DFT results

Compound; Symmetry; Case; Theory; Remark; Result
rutile SnO2; -; nearest-neighbor Ga_Sn–V_O pair, charge +1, atom: Sn with 5 O at 1.97 to 2.04 Å, 2.3 Å from the defect; r2SCAN meta-GGA; -; "Bader charge of Sn (ground state) 2.49 e; change in the Bader charge of Sn (from the perfect crystal) -0.09 e"
CoSi2; Fm-3m; tin diffusion by exchange with a vacancy, substituting for Si, as a complex with a vacant Si site; r2SCAN meta-GGA; a structure wasn't relaxed in its final electronic state; "Bader charge of Sn (at the transition state) 0.40 e; magnetic moment of Sn (at the transition state) 0.0 μB; relaxation volume (at the transition state) 2.3 Å³; shortest Sn-Co distance (at the transition state) 2.47 Å; shortest Sn-Si distance (at the transition state) 2.66 Å"
an extra Sn atom in amorphous Ta50Si20N30; -; relaxed from the largest voids, mean over sites; r2SCAN meta-GGA; a learned potential made the glass; "Bader charge of Sn (at the easiest hop's saddle) -0.22 e; Bader volume of Sn (at the easiest hop's saddle) 21.9 Å³; magnetic moment of Sn (at the easiest hop's saddle) 0.0 μB; distance from Sn to its nearest atom (at the easiest hop's saddle) 2.52 Å"
Sn interstitial in a-Si3N4; -; q = 0 e, averaged over the simulation cells; r2SCAN meta-GGA; "a learned potential made the glass; an electronic state is unsure"; "Bader charge of Sn (at the transition state of migration) 0.95 e; net spin moment (at the transition state of migration) 0 μB; distance from Sn to its nearest atom (at the transition state of migration) 2.10 Å; strain energy of the glass (at the transition state of migration) 6.44 eV"
InGaZnO4; P2/m; N on O's site next to Sn on In's site, Ga and Zn ordered in rows, charge 0, on the O site with 1 Ga at 1.94 Å and 3 In at 2.21 to 2.23 Å and the In site with 6 O at 2.17 to 2.23 Å, atom: Sn with 1 N at 2.09 Å and 5 O at 2.11 to 2.17 Å, part of the defect; r2SCAN meta-GGA; -; Bader charge of Sn (ground state) 2.41 e
Ru(0001) surface with a 1/4 ML p(2×2) oxygen adlayer in hcp hollow sites; -; Sn atom (bonded to O of the surface) of reacted SnCl4 (split into Cl3Sn (on O and Ru) and Cl (on Ru)), adsorbed at an areal density of 0.99/nm²; r2SCAN on r2SCAN+rVV10 geometries; other products may be lower; "Bader charge of Sn (ground state) 1.32 e; Bader charge of Sn (with the core hole, counting its charge) 1.36 e; adsorbate's gain of Bader electrons with the core hole (which overstates the charge transfer) 0.84"
one Sn atom on free-standing monolayer 1H-WSe2 with one Se vacancy in the upper face; -; where it lands from below; r2SCAN+rVV10; -; "Bader charge of Sn 0.19 e; Hirshfeld moment of Sn 1.44 μB; net spin moment 2 μB; shortest Sn-Se distance 2.69 Å"
OH-terminated α-cristobalite SiO2(101) bearing 4.9 single Si–OH groups per square nanometer; -; "Sn atom (in C6H17N3Sn; bonded to 3 N, and to O of the surface) of the adsorbed product of the step O-Sn(NMe2)3* + H → O-Sn(NMe2)2(NMeCH2)* + H2 (earlier: Sn(NMe2)4 binds at O-H and loses NMe2 as HNMe2), adsorbed at an areal density of 0.61/nm²"; r2SCAN on r2SCAN+rVV10 geometries; "the product may have lower forms; less sure, as electrons probably drifted into a level that the hole pulls down"; "Bader charge of Sn (with the core hole, counting its charge) 2.35 e; adsorbate's gain of Bader electrons with the core hole (which overstates the charge transfer) 0.17"
NiAl; Pm-3m; Sn_Ni; r2SCAN meta-GGA; -; "Bader charge of Sn -1.26 e; magnetic moment of Sn 0.0 μB; relaxation volume 14.9 Å³; shortest Sn-Al distance 2.67 Å; shortest Sn-Ni distance 2.83 Å"